crystal  case  functional  remark  γ$_{surf}$ (mean of both faces, relative to the equally strained crystal and free H2O at 0 K) [J/m^2]  energy relative to the bulk monoclinic (P21/c) phase without strain and free H2O at 0 K [meV per cation]  reaction energy ΔE per +/− charge pair deposited on the surfaces of the adsorbate-free slab, with H$_{2}$O as reactant (negative if downhill) [eV]
Pca2_1 HfO$_{2}$ (011) slab in vacuum (8 cation layers)  polar axis: c, biaxial strain: -3%, adsorbates per 35 Å² cell: 1 OH⁻ (positive face) + 1 H⁺ (negative face)  PBEsol on r2SCAN+rVV10 geometries  not checked against measurements; it may have no barrier to the lower form; only metastable  1.09  434.4  -4.357